| formula | symmetry | case | functional | electronic DOS in a window of about ±0.4 eV centered on the Fermi energy [states/eV per atom] |
|---|---|---|---|---|
| TiAl3 | I4/mmm, No. 139 | Cd at the Ti position (site 2 of 2), 12.5% Cd doping | r2SCAN+D3(BJ) | 0.328 |